Calculated properties

Cd2Zn2TeSe3 (C2) was studied in r2SCAN+rVV10, where its effective mass of holes at 20° to the ab-plane normal equals 0.36 m_e, its hole effective mass along the b axis equals 0.67 m_e and its effective hole mass along a direction 20° from the a axis equals 1.5 m_e.

YHf3Ru4 (R-3m) was studied in r²SCAN, where its heat of formation equals -0.72 eV per atom.

Within r²SCAN, La₂Rh₄Sb₃Ti (No. 115) is found to have a heat of formation of -0.96 eV per atom.

Within r²SCAN, Hf2TaIr (P4/mmm) is found to have an electronic density of states at the Fermi level N(EF) of 0.75 per eV per atom.

The 119Sn Mössbauer effect in GaSn₃Sr₂Zn₄ (No. 115) was studied in r²SCAN, where its average Mössbauer isomer shift (IS) referenced to CaSnO₃ or SnO₂ equals 1.87 mm/s.

Within r²SCAN, CaGdAl3O7 (P21) is found to have a site-resolved magnetic moment (Gd) of 6.88 μB.

Within r²SCAN, IrMn₃ (No. 194) is found to have a dNN(Mn–Mn) of 2.67 Å and a nearest-neighbour Mn–Ir distance of 2.69 Å.

Within r²SCAN, beta-calcium pentafluoroaluminate is found to have a C11 of 85.1 GPa, a C12 of 62.9 GPa, a C13 of 43.0 GPa, a C22 of 117 GPa, a C23 of 43.6 GPa and a C33 of 132 GPa.